Simulation summary

We ran r²SCAN on trigonal Cr<sub>2</sub>NbMoN<sub>4</sub> in P3m1 and found that its a is 2.798 Å and its length of lattice vector c is 10.88 Å. When the (001) surface of RhGa4 in P-421c (13.0 Å film) is calculated with HSE06, the mean density of states in a window of roughly ±0.2 eV centred on E<sub>F</sub> is 0.224 states/eV per atom. We ran HSE06 on the monoclinic YScMn<sub>2</sub>CSi<sub>2</sub> (010) surface in Cm (9.2 Å thick) (remark: doubtful: it includes the strain energy of another functional's geometry) and found that its surface energy γ is 1.6 J/m^2. We ran LDA on a neutral missing Ca atom (v<sub>Ca</sub>) in orthorhombic CaLaNi<sub>4</sub>In<sub>2</sub> in Pmm2 (32 atoms/cell) and found that its mean density of states in a window of roughly ±0.4 eV centred on E<sub>F</sub> is 0.824 states/eV per atom. We ran r²SCAN on substitutional Br on the S site (Br<sub>S</sub>) (site 3 of 3) in monoclinic Rb<sub>2</sub>Ag<sub>4</sub>S<sub>3</sub> in C2/m (sublattice concentration 1/12) and found that its ΔE<sub>sub</sub> is 0.0 eV. We ran LDA on substitutional I on the Se site (I<sub>Se</sub>) (3-fold site) in gamma-Sr<sub>2</sub>GeSe<sub>4</sub> (sublattice concentration 1/16) (remark: doubtful: it includes the strain energy of another functional's geometry) and found that its ΔE<sub>sub</sub> is 0.4 eV. We ran r²SCAN on cubic HfFeRhAl in F-43m (remark: doubtful: it includes the strain energy of another functional's geometry) and found that its formation energy is -0.7 eV/atom. When the (010) surface of CrPt5 in Cmmm (11.7 Å film) is calculated with PBEsol+DMFT, the largest screened d-shell local moment in the paramagnetic phase is 3.321 μB and the largest instantaneous d-shell moment m<sub>inst</sub> is 3.601 μB. We ran PBEsol on the tetragonal Ti<sub>3</sub>Nb<sub>2</sub>C<sub>2</sub>N<sub>3</sub> (001) surface in I4/mmm (10.8 Å thick) and found that its surface energy γ is 2.0 J/m^2. We ran r²SCAN on neutral Cu on the Ti site (Cu<sub>Ti</sub>) in tetragonal MgTi<sub>2</sub>Pt<sub>2</sub>CuZn<sub>2</sub> in P-4m2 (32-atom simulation cell, with respect to the elemental phases) and found that its energy of formation is 1.2 eV. When Cl substituting for Si (site 1 of 3) in orthorhombic BaSi2 in Pnma (3.12% Cl) is calculated with HSE06, the a is 8.914 Å, the b-axis length is 6.737 Å, the length of lattice vector c is 11.68 Å, the average nearest-neighbor distance at the 3-coordinate dopant site is 3.135 Å and the ΔV/V (per-atom volumes) is 0.245 %. We ran HISS on the (110) surface of Heusler TiPd2Al in Fm-3m (15.3 Å film) (remark: doubtful: it includes the strain energy of another functional's geometry) and found that its surface energy γ is 1.6 J/m^2. We ran LDA on neutral Sc on the Pt site (Sc<sub>Pt</sub>) in rhombohedral Sc<sub>4</sub>IrPt<sub>2</sub>Zn in R-3m (32-atom simulation cell, with respect to the elemental phases) (remark: doubtful: it includes the strain energy of another functional's geometry) and found that its energy of formation is 2.8 eV. When the neutral O interstitial (O<sub>i</sub>) in monoclinic Hf<sub>2</sub>Fe<sub>7</sub> in C2/m (Hf-rich case, periodic cell with 36 atoms) is calculated with PBEsol, the energy of formation is -2.9 eV. We ran HSE06 on neutral In on the Ba site (In<sub>Ba</sub>) (site 1 of 3) in monoclinic Ba<sub>4</sub>In<sub>2</sub>O in P2<sub>1</sub>/m (28-atom simulation cell, with respect to the elemental phases) (remark: doubtful: it includes the strain energy of another functional's geometry) and found that its energy of formation is 1.4 eV. When the (101) surface of Fe2AlB2 in P4/mbm (8.8 Å film) is calculated with PBEsol, the mean density of states in a window of roughly ±0.2 eV centred on E<sub>F</sub> is 0.524 states/eV per atom, the electron spin polarization in an energy window around E<sub>F</sub> is 21.76 % and the maximum atom-resolved spin moment is 1.120 μB. When the trigonal AuCu<sub>5</sub>Sn<sub>6</sub> (11-20) surface in P-31m (10.8 Å thick) is calculated with r²SCAN, the average nearest-neighbor distance is 2.588 Å, the slab thickness d between the centres of the outermost atoms is 9.283 Å and the closest atom–atom distance is 2.518 Å. When the (11-20) surface of Mg4Pd2GaAl in P-6m2 (4.4 Å film) is calculated with r²SCAN (remark: doubtful), the mean density of states in a window of roughly ±0.2 eV centred on E<sub>F</sub> is 0.696 states/eV per atom. When the monoclinic FrSeO<sub>2</sub>F (010) surface in P2<sub>1</sub>/m (16.5 Å thick) is calculated with PBEsol (remark: doubtful: the cell isn't fully relaxed), the ionization potential (IP) is 6.6 eV. When neutral In on the S site (In<sub>S</sub>) (site 4 of 4) in trigonal Nb<sub>6</sub>InS<sub>8</sub> in P3 (30-atom simulation cell, with respect to the elemental phases) is calculated with HSE06 (remark: doubtful: it includes the strain energy of another functional's geometry), the energy of formation is 3.9 eV. When substitutional Bi on the Ge site (Bi<sub>Ge</sub>) in orthorhombic magnesium germanium nitride (sublattice concentration 1/8) is calculated with SCAN (remark: doubtful: it includes the strain energy of another functional's geometry), the ΔE<sub>sub</sub> is 4.4 eV. When monoclinic HfNbSe<sub>2</sub>Te<sub>2</sub> in Cm is calculated with rVV10, the atomic volume is 27 Å3/atom. When the (100) surface of Ga2BN2P in Imm2 (4.8 Å film) is calculated with r2SCAN+rVV10, the ionization potential (IP) is 5.4 eV. When substitutional Zn on the Al site (Zn<sub>Al</sub>) in cubic Ba<sub>2</sub>WAlO<sub>6</sub> in Fm-3m (sublattice concentration 1/4) is calculated with LDA (remark: doubtful: it includes the strain energy of another functional's geometry), the ΔE<sub>sub</sub> is 2.7 eV.